First-principles data

Compound & Method & Remark & Thermodynamic threshold (T = 0 K) [eV] \\
\hline
gas-phase dissociative ionization e⁻ + ZrCl2(OMe) → ZrCl(OMe)⁺ + Cl + 2 e⁻ & CCSD(T)//ωB97X-D3(BJ) & not checked against measurements & 11.86 \\
gas-phase ion-pair formation e⁻ + ZnMe2(PH3) → ZnMe(PH3)⁺ + CH3⁻ + e⁻ & PBE0-D3(BJ)//ωB97X-D3(BJ) & not checked against measurements & 8.41 \\
electron-induced loss of a singly charged hydrogen cation from gas-phase SiHF₂Cl leaving neutral SiF₂Cl and 2 free electrons & ωB97M-V//ωB97X-D3(BJ) & not checked against measurements & 17.61 \\
gas-phase dissociative electron attachment e⁻ + SiMe2Cl2 → SiMeCl2 + CH3⁻ & PBE0-D3(BJ)//ωB97X-D3(BJ) & not checked against measurements & 3.91 \\
loss of F⁻ from BrF₃ on gas-phase electron attachment to leave neutral BrF₂ & r²SCAN-D4//ωB97X-D3(BJ) & not checked against measurements & -0.96 \\
the gas-phase dissociative electron attachment e⁻ + GeCl4(NMe3) → GeCl3(NMe3)⁻ (as loosely held pieces) + Cl & ωB97M-V//ωB97X-D3(BJ) & not checked against measurements & -0.08 \\
electron-induced ion-pair dissociation of gaseous SnH₂I into I⁻ and a weakly bound SnH₂⁺ complex & CCSD(T)//ωB97X-D3(BJ) & not checked against measurements & 6.44 \\
the gas-phase dissociative electron attachment e⁻ + Pd(O2CH)2 → Pd(O2CH)⁻ (rearranged) + O2CH & PBE0-D3(BJ)//ωB97X-D3(BJ) & not checked against measurements & 1.78 \\
Br atom elimination from SiClBr upon gas-phase electron capture to leave the SiCl⁻ anion & CCSD(T)//ωB97X-D3(BJ) & not checked against measurements & 2.46 \\
gas-phase ion-pair formation e⁻ + SnMeF → SnMe⁺ + F⁻ + e⁻ & CCSD(T)//ωB97X-D3(BJ) & not checked against measurements & 8.54 \\
gas-phase dissociative electron attachment e⁻ + InMePh → InPh⁻ + CH3 & CCSD(T)//ωB97X-D3(BJ) & not checked against measurements & 0.60 \\
gas-phase dissociative electron attachment e⁻ + Sn(NHMe)(NEtMe) → Sn(NEtMe) + NHMe⁻ & ωB97M-V//ωB97X-D3(BJ) & not checked against measurements & 2.50 \\
gas-phase electron-impact dissociative ionization Ni(OAc) + e⁻ → Ni⁺ + OAc + 2e⁻ & B2GP-PLYP-D3(BJ)//ωB97X-D3(BJ) & not checked against measurements & 11.62 \\
the gas-phase ion-pair formation e⁻ + GaMe(nPr) → GaMe⁺ + nPr⁻ + e⁻ & ωB97M-V//ωB97X-D3(BJ) & not checked against measurements & 9.06 \\
NiH⁺ + Cl + 2e⁻ channel in electron ionization of gaseous NiHCl & r²SCAN-D4//ωB97X-D3(BJ) & not checked against measurements & 12.24 \\
the gas-phase ion-pair formation e⁻ + GeH2(SMe2) → GeH(SMe2)⁺ + H⁻ + e⁻ & ωB97M-V//ωB97X-D3(BJ) & not checked against measurements & 8.38 \\